r2SCAN+rVV10 gives Zr2Te2IBr (space group Pmn21) an E_exf per unit area of 16.2 meV Å⁻².